DFT results

vdW-DF-C09 gives ZrBaS3 (space group R-3c) a cell volume per atom of 24.6 Å³/atom.